Ca3Ag2AuPSb2 (space group Amm2)
functional: BEEF-vdW
volume per atom: 24.2 Å3/atom

InAl₃Mo₂Sc (space group Fmm2, no. 42)
functional: HSE
volume per atom: 17.2 Å3/atom